We ran transition-state theory on HSE06-D3(BJ)//r²SCAN+rVV10 on the reaction HfCl4 → HfCl3* + Cl* on dehydrated amorphous SiO2 with 1.4 free OH groups per nm² and strained, exposed Si atoms (at a gas pressure of 10 Pa, in a 1.45 nm² simulation cell) (remark: r2SCAN+rVV10 missed its lab check on sticking probabilities; one patch of a glass that a learned potential made; other bonds change too; the slab has a lower form; with estimated vibrations) and found that its log10 of the forward rate constant from the adsorbed state (s⁻¹) at 250 °C is 2.9.
We ran optB88-vdW//r²SCAN+rVV10 on the reaction Ru(acac)2(CO)2 → Ru(acac)2(CO)* + CO* (Ru(acac)2(CO)2 = bis(acetylacetonato)dicarbonylruthenium) at a full inhibitor layer of bis(dimethylamino)dimethylsilane (bound by SiMe2(NMe2)2 → SiC6H17N2* + ½ H2; 1.9 per nm²) on bare Ru(0001) (1.57 nm² cell) (remark: not checked against measurements; from a constrained structure, not a true saddle; the inhibitors move aside, over an unknown barrier; the top may be a constrained point on the way into the layer; the top may be too high) and found that its E_TS − E(separated reactants) is 1.07 eV and its transition-state destabilization by the inhibitor (positive if raised), inhibited minus uninhibited surface at their respective best sites is 3.94 eV.
We ran rev-vdW-DF2//r²SCAN+rVV10 on the reaction [C6H5N]H* + Al(iBu)3 → [C6H5N]Al(iBu)2* + isobutane (Al(iBu)3 = triisobutylaluminium) at a full inhibitor layer of aniline (bound by aniline → C6H6N* + ½ H2; 2.6 per nm²) on clean (110) facet of Mo (in-plane cell area 1.54 nm²) (remark: not checked against measurements) and found that its E_TS − E(separated reactants) is 0.14 eV, its energy barrier with respect to the adsorbed state is 1.14 eV, its reaction energy from the separated reactants to the adsorbed products is -1.61 eV and its ΔE_rxn (separated reactants → separated products) is -1.23 eV.
When bis(cyclopentadienyl)ruthenium adsorbed on (-111) facet of monoclinic HfO2 bearing 2.3 terminal and 2.3 bridging hydroxyl (OH) groups per square nanometer (in-plane cell area 1.31 nm²) is calculated with transition-state theory on rev-vdW-DF2//r²SCAN+rVV10 (remark: not checked against measurements; the reference surface relaxed to a lower form), the Arrhenius activation energy for molecular desorption (250 °C) is 0.54 eV, the 150 °C rate constant for desorption as the intact molecule, as log10(k/s⁻¹) is 9.9, the 250 °C rate constant for desorption as the intact molecule, as log10(k/s⁻¹) is 11.2, the 350 °C rate constant for desorption as the intact molecule, as log10(k/s⁻¹) is 12.0 and the 450 °C rate constant for desorption as the intact molecule, as log10(k/s⁻¹) is 12.5.
When the reaction [C6H6N]* + Cu(hfac)2 → hfac* + [C6H6N]Cu(hfac) (Cu(hfac)2 = bis(hexafluoroacetylacetonato)copper) at a full inhibitor layer of aniline (bound by aniline → C6H6N* + ½ H2; 5.4 per nm²), less one molecule per cell, on clean (111) facet of Cu (at a gas pressure of 10 Pa, in a 1.48 nm² simulation cell) is calculated with transition-state theory on optB88-vdW//r²SCAN+rVV10 (remark: not checked against measurements; a product has no bond to the surface, and might desorb; a surface atom is drawn up, over an unknown barrier; crowded by its periodic images; no saddle was found; the products lie above the transition state; with estimated vibrations), the log10 of the net rate per site in s⁻¹ at 150 °C, ignoring competing reactions is -18.8, the log10 of the net rate per site in s⁻¹ at 250 °C, ignoring competing reactions is -14.1 and the log10 of the net rate per site in s⁻¹ at 350 °C, ignoring competing reactions is -11.2.
When an inhibitor layer of 3-hexyne (bound by hexyne + H* → C6H11*) on TiN(111) surface with a full O monolayer at bulk-continuation N sites, one in three O present as O-H (in-plane cell area 1.62 nm²) is calculated with RPBE//r²SCAN+rVV10 (remark: r2SCAN+rVV10 missed its lab check on layers' densities and losses), the θ_sat, until sites run out or further molecules gain over 0.5 eV less than the first is 2.5 molecules per nm².
When bis(acetylacetonato)dioxomolybdenum adsorbed on a full inhibitor layer of aniline (bound by aniline → C6H6N* + ½ H2; 2.7 per nm²), less one molecule per cell, on clean (110) facet of W (in-plane cell area 1.48 nm²) is calculated with transition-state theory on r²SCAN+rVV10 (remark: not checked against measurements; with estimated vibrations), the Arrhenius activation energy for molecular desorption (250 °C) is 5.08 eV, the log10(ν_des / s⁻¹) for desorption of the intact molecule at 250 °C is 22.9, the 150 °C rate constant for desorption as the intact molecule, as log10(k/s⁻¹) is -37.6, the 250 °C rate constant for desorption as the intact molecule, as log10(k/s⁻¹) is -26.0 and the 350 °C rate constant for desorption as the intact molecule, as log10(k/s⁻¹) is -18.2.
We ran transition-state theory on r²SCAN+rVV10 on the reaction Ru(EtCp)2 → C14H17Ru* + H* (by C-H scission; Ru(EtCp)2 = bis(ethylcyclopentadienyl)ruthenium) at a full inhibitor layer of pyridine (bound by pyridine → C5H4N* + H*; 2.0 per nm²), less one molecule per cell, on amorphous MoO3 with 4.1 OH per nm² (a model of molybdenum's native oxide) (1.46 nm² cell, gas at 10 Pa) (remark: not checked against measurements; an unconfirmed saddle; its electronic state is in doubt; one patch of a glass that a learned potential made; the product can fall back, so it assumes a further step that takes 1 s; with estimated vibrations) and found that its log10 of the net rate per site in s⁻¹ at 150 °C, ignoring competing reactions is -19.8, its log10 of the net rate per site in s⁻¹ at 250 °C, ignoring competing reactions is -18.7 and its log10 of the net rate per site in s⁻¹ at 350 °C, ignoring competing reactions is -17.9.
When the reaction [C2H5O]* + MoCl5 → Cl* + [C2H5O]MoCl4* at a full inhibitor layer of ethanol (bound by EtOH → C2H5O* + ½ H2; 5.4 per nm²), less one molecule per cell, on clean (0001) facet of Co (at a gas pressure of 10 Pa, in a 1.47 nm² simulation cell) is calculated with transition-state theory on rev-vdW-DF2//r²SCAN+rVV10 (remark: not checked against measurements; from a constrained structure, not a true saddle; its electronic state is in doubt; the product can fall back, so it assumes a further step that takes 1 s; the reference layer relaxed to a lower form; with estimated vibrations), the log10 of the net rate per site in s⁻¹ at 250 °C, ignoring competing reactions is 1.3, the log10 of the net rate per site in s⁻¹ at 400 °C, ignoring competing reactions is 3.6 and the log10 of the net rate per site in s⁻¹ at 550 °C, ignoring competing reactions is 3.5.